First-principles data

r2SCAN gives V$_{6}$Cu$_{7}$Al (No. 12) a largest site-resolved magnetic moment of 1.41 μ_B, a magnetisation μ$_{0M}$ of 0.00 T, an absolute spin polarisation at the Fermi level of 0.00 % and an energy gain of the FM state over the most stable alternative spin configuration of -54 meV per magnetic atom.

HSE06 predicts that Na$_{3}$HgRu$_{4}$O$_{12}$ (No. 146) has a largest site-resolved magnetic moment of 1.55 μ_B and a magnetisation μ$_{0M}$ of 0.05 T.

r2SCAN+U predicts that Al$_{3}$VO$_{6}$ (No. 15) has a largest site-resolved magnetic moment of 1.49 μ_B, a magnetisation μ$_{0M}$ of 0.00 T and an energy gain of the FM state over the most stable alternative spin configuration of -67 meV per magnetic atom.

r2SCAN gives MgTi7Al8 (I4/mmm) (remark: the magnetic order is undecided) a largest site-resolved magnetic moment of 0.99 μ_B, a magnetisation μ$_{0M}$ of 0.13 T, an absolute spin polarisation at the Fermi level of 13 % and an energy gain of the FM state over the most stable alternative spin configuration of 2 meV per magnetic atom.

r2SCAN gives Co$_{2}$HfGe (No. 62) a largest site-resolved magnetic moment of 1.15 μ_B, a magnetisation μ$_{0M}$ of 0.00 T, an absolute spin polarisation at the Fermi level of 0.00 % and an energy gain of the FM state over the most stable alternative spin configuration of -42 meV per magnetic atom.

r2SCAN gives La2Mn2Ni15 (R-3m) a largest site-resolved magnetic moment of 3.68 μ_B, a magnetisation μ$_{0M}$ of 0.69 T, an absolute spin polarisation at the Fermi level of 58 % and an energy gain of the FM state over the most stable alternative spin configuration of 9 meV per magnetic atom.

r2SCAN predicts that La$_{2}$Sc$_{2}$Sn$_{2}$O (No. 139) has a largest site-resolved magnetic moment of 0.19 μ_B, a magnetisation μ$_{0M}$ of 0.12 T, an absolute spin polarisation at the Fermi level of 34 % and an energy gain of the FM state over the most stable alternative spin configuration of 11 meV per magnetic atom.

r2SCAN gives LiSr$_{5}$GdMg$_{5}$O$_{12}$ (No. 4) (remark: the magnetic order is undecided) a largest site-resolved magnetic moment of 6.87 μ_B, a magnetisation μ$_{0M}$ of 0.26 T and an energy gain of the FM state over the most stable alternative spin configuration of 0.0 meV per magnetic atom.